Calculated properties

[HSE03] CaNi2AgZn2 (P-3m1, no. 164): lowest optical phonon frequency at Γ (imaginary shown as negative) = 86.72 cm⁻¹
[HISS] ordered Sn0.3Si0.7 (I-4m2, no. 119) (remark: doubtful): theoretical minimum direct energy gap = 0.270 eV
[G0W0+BSE] Sc2InN3 (P-3m1, no. 164), +0.5% uniaxial strain parallel to [0001]: BSE refractive index at 589 nm = 3.123
[vdW-DF-cx] rutile VO2 (P42/mnm): electronic DOS in a window of about ±0.2 eV centered on the Fermi energy = 0.504 states/eV per atom, DOS spin polarization near E_F = 87.85 %, maximum spin magnetic moment on a single atom = 0.979 Bohr magnetons
[r²SCAN+SOC] Ir2PdGa3 (P4/mmm, no. 123): atomic volume = 14 Å^3/atom
[GFN1-xTB (tight binding)] CV2 (P-3m1, no. 164), -2.4% uniaxial strain parallel to [11-20]: strain-induced change in total energy = 3.416 meV atom⁻¹, uniaxial stress (tension positive) = -4.831 GPa
[DFT (PBEsol)] YCuTeS (Cm, no. 8): ρ = 5.620 g/cm^3, average nearest-neighbor distance ⟨d_NN⟩ = 2.471 Å, lattice constant a = 14.68 Å, cell parameter along the b axis = 4.034 Å, c-axis length = 7.084 Å, conventional unit cell angle β = 118.4 degrees
[HISS] WPt2Co (Cmmm, no. 65): atomic volume = 15 Å^3/atom
[r²SCAN+SOC] Ti4Mo (C2/m): theoretical E_g = 0.0 eV
[PET-MAD-S 1.6 (machine-learned potential)] In3Ga2AlAs6 (P3m1, no. 156) (remark: without LO-TO splitting): highest phonon wavenumber at q = 0 (without LO–TO splitting) = 368 cm⁻¹
[HSE06+D3(BJ)] HfTi2S6 (C2/m, no. 12): largest normal-mode wavenumber at the simulation cell's Brillouin-zone center = 391.8 cm⁻¹
[r2SCAN meta-GGA] SrCaNi2Zn (Imm2, no. 44), cell parameters taken from SrCaPd2Zn: electronic DOS in a window of about ±0.2 eV centered on the Fermi energy = 0.560 states/eV per atom